DFT results

With DD-PBE0 on HSE06 geometries, we obtain for Ni on Al's site in wurtzite AlN in P63mc (charge 0, spin 3/2, about C3v symmetry, nucleus: N with 4 Al at 1.89 to 1.90 Å, 4.78 Å from the atom with the most spin, mean of 9 alike) a ¹⁴N isotropic hyperfine coupling constant of 0.44 MHz, a ¹⁴N anisotropic hyperfine constant b (A∥ = a + 2b) of 0.20 MHz, a ¹⁴N nuclear quadrupole coupling constant of -0.02 MHz and a spin density integrated over the atom's Voronoi cell of 0.008 electrons.

With HSE06, we obtain for S on N's site next to interstitial H in BN in F-43m (charge +1, spin 1/2, about Cs symmetry, nucleus: N with 4 B at 1.52 to 1.58 Å, 3.92 Å from the atom with the most spin) (remark: this charge is never the stable one) a ¹⁴N isotropic hyperfine coupling constant of 8.27 MHz, a ¹⁴N anisotropic hyperfine constant b (A∥ = a + 2b) of 0.68 MHz, a ¹⁴N nuclear quadrupole coupling constant of -0.54 MHz, a quadrupolar asymmetry parameter ηQ of 0.89, a spin density integrated over the atom's Voronoi cell of 0.013 electrons and a s contribution to the site's PAW-sphere spin magnetisation of 0.003 electrons.